Computed values

Crystal	Case	Method	Remark	Result
bare Cu(110) surface	reaction Ru(tmm)(CO)3 → Ru(tmm)(CO)2* + CO* (Ru(tmm)(CO)3 = tricarbonyl(trimethylenemethane)ruthenium) at a full inhibitor layer of aniline (bound by aniline → C6H6N* + ½ H2; 3.7 per nm²), less one molecule per cell,, in-plane cell area 1.08 nm², pressure of the gas 10 Pa	transition-state theory on rev-vdW-DF2//r²SCAN+rVV10	not checked against measurements; the inhibitors move aside, over an unknown barrier; the product can fall back, so it assumes a further step that takes 1 s; the top may be a constrained point on the way into the layer; with estimated vibrations	base-10 logarithm of the per-site net rate in s⁻¹ at 150 °C, assuming no competing reactions -12.8; base-10 logarithm of the per-site net rate in s⁻¹ at 250 °C, assuming no competing reactions -13.0; base-10 logarithm of the per-site net rate in s⁻¹ at 350 °C, assuming no competing reactions -13.1
amorphous HfO2 with 6.7 OH/nm²	reaction SiH3(nBu) → SiH2(nBu)* + H* (with one of the surface's OH pulled off it and onto the Si in the product's settled form, so that the unit has no bond to the surface; SiH3(nBu) = butylsilane), in-plane cell area 1.19 nm², pressure of the gas 10 Pa	transition-state theory on ωB97M-V//r²SCAN+rVV10	r2SCAN+rVV10 missed its lab check on sticking probabilities; a product has no bond to the surface, and might desorb; one patch of a glass that a learned potential made; the product can fall back, so it assumes a further step that takes 1 s; with estimated vibrations	base-10 logarithm of the per-site net rate in s⁻¹ at 150 °C, assuming no competing reactions -12.6; base-10 logarithm of the per-site net rate in s⁻¹ at 250 °C, assuming no competing reactions -13.1; base-10 logarithm of the per-site net rate in s⁻¹ at 350 °C, assuming no competing reactions -13.5; base-10 logarithm of the per-site net rate in s⁻¹ at 450 °C, assuming no competing reactions -13.7